DFT results

Li₃Ag₃Sn₂ in R3m
functional: DFT (LDA)
density of states N(E) averaged over approximately E_F ± 0.2 eV: 0.253 states/eV per atom

LaLuO3 in P3m1, -1.2% biaxial strain in the (0001) plane
functional: DFT-PBE
ε_⊥ (normal to the (0001) plane): 1.302 %